DFT results

| compound | space group | case | functional | remark | result |
|---|---|---|---|---|---|
| Ti6InGa | P-6m2 | - | GGA-PBEsol | - | wavenumber of the lowest-lying optical phonon at the Brillouin zone centre (negative if imaginary) 109.0 cm⁻¹ |
| Cs2RbAlF6 | No. 225 | - | HSE | - | theoretical band gap E_g 9.02 eV |
| Ga2SeS | No. 160 | -0.5% uniaxial strain parallel to [1-100] | rev-vdW-DF2 | - | theoretical minimum vertical band gap 1.119 eV |
| Co8N | No. 225 | lattice fixed to that of Mn8N | HISS | doubtful: the cell isn't fully relaxed | average DOS within approximately ±0.2 eV of the Fermi level 0.677 states/eV per atom; spin polarisation near the Fermi level -72.88 %; largest atomic spin magnetic moment 2.611 μB |